DFT results

monoclinic CsHF (C2/m, no. 12), at 3 GPa
functional: r2SCAN meta-GGA
theoretical band gap: 6.13 eV

Sr3SeTe2 (C2/m)
functional: DFT (PBEsol)
theoretical band gap: 1.57 eV